First-principles data

With GGA-PBEsol, we obtain for Ge substituting for Al (site 4 of 6) in Al3As2Sb in P1 (1 in 12) a substitution energy of 1.19 eV.
With SevenNet-l3i5 (machine-learned potential), we obtain for In substituting for Au in Nb3Au in Pm-3n (1 in 8) a substitution energy of 0.16 eV.
With GGA-PBEsol, we obtain for K substituting for Sr in SrP4 in P-1 (1 in 6) a substitution energy of 2.02 eV.
With PET-OMat-S (machine-learned potential), we obtain for Te substituting for S in RuPS in P21/c (1 in 12) a substitution energy of 1.48 eV.
With mBEEF, we obtain for Si substituting for Al (site 2 of 2) in Ga3Al2P2As3 in Cm (1 in 6) (remark: doubtful: it includes the strain energy of another functional's geometry) a substitution energy of 2.34 eV.
Calculations on chromium at the phosphorus position in Ag<sub>3</sub>PS<sub>4</sub> in Pmn2<sub>1</sub> (1 in 4) with BEEF-vdW (remark: doubtful: it includes the strain energy of another functional's geometry) yield a substitution energy of -0.20 eV.
With HSE, we obtain for Ag substituting for Pt in Pt2B in P63/mmc (1 in 16) (remark: doubtful: it includes the strain energy of another functional's geometry) a substitution energy of 0.70 eV.
Calculations on magnesium at the scandium position in ScOF in Fddd (1 in 8) with MACE-MPA-0 (machine-learned potential) yield a substitution energy of 2.49 eV.